HSE06@PBE run on CuAu-ordered GaP0.5As0.5, (001) in-plane biaxial strain of -3% finished: calculated direct band gap = 2.082 eV; vs experiment: GaP0.5As0.5 (alloy, F-43m): smallest direct gap = 2.04 eV (polycrystal, 1e+17 carriers per cm³, 300 K, electroreflectance)